Ni2Be (space group I4/mmm) by DFT (PBEsol) => net magnetic moment 0.00 μB per atom